Computed values

DFT-r2SCAN gives aluminum nitride (P63mc, no. 186) (wurtzite-type, uniaxial tension along [0001] superimposed on a constant 4 GPa hydrostatic pressure, other stresses relaxed, stress and strain excluding the hydrostatic preload) a volumetric strain at a tensile strain of 1% of 0.6 %, a volumetric strain at a tensile strain of 2.5% of 1.5 %, a volumetric strain at a tensile strain of 5% of 3.2 %, a volumetric strain at a tensile strain of 7.5% of 5.1 %, a volumetric strain at a tensile strain of 10% of 7.1 % and a volumetric strain at a tensile strain of 12.5% of 9.2 %.
DFT-r2SCAN gives silicon carbide (P63mc, no. 186) (4H polytype, under negative hydrostatic pressure) a change in volume at 0.8% average linear strain of 2.4 %, a change in volume at 2% average linear strain of 6.1 %, a change in volume at 4% average linear strain of 12.5 %, a change in volume at 6% average linear strain of 19.1 %, a change in volume at 8% average linear strain of 26.0 % and a change in volume at 10% average linear strain of 33.1 %.